## AlH2F/Ir(111)
detailed balance with unit sticking on rev-vdW-DF2 results
remark: this method missed its lab check on binding energies; a bond is so stretched that an adsorbate may be little more than its pieces
log10 of the thermal desorption rate constant k_des in s⁻¹ at 200 °C: -25.2
log10 of the thermal desorption rate constant k_des in s⁻¹ at 300 °C: -17.9
log10 of the thermal desorption rate constant k_des in s⁻¹ at 400 °C: -12.8

## natively oxidized Cu (modeled by Cu2O(100), 5.6 μ-OH/nm²) vs amorphous SiO2 (4.1 OH/nm²), initial uptake of HfCl4 after the inhibitor butylphosphonic acid (100 Pa; a layer with a one-molecule gap in each cell wherever it stays), at 10 Pa precursor
transition-state theory on optB88-vdW//r2SCAN+rVV10 (no better than guessing on published processes) results
remark: r2SCAN+rVV10 missed its lab check on sticking probabilities; first steps on ideal surfaces, not a film's selectivity; one patch of a glass that a learned potential made; the slab has a lower form; this approach missed its lab check on selectivity; uptake on SiO2 may be too high; uptake on oxidised Cu is rough
decimal log of the ratio of uptake rates on oxidized Cu and on SiO2 at 150 °C: -15.2
decimal log of the ratio of uptake rates on oxidized Cu and on SiO2 at 250 °C: -13.1
decimal log of the ratio of uptake rates on oxidized Cu and on SiO2 at 350 °C: -11.6